Compound; Space group; Functional; Calculated band gap [eV]
CsLiSO4; Pnma; HSEsol; 7.09
ilmenite NiTiO3; R-3; r2SCAN+U; 3.27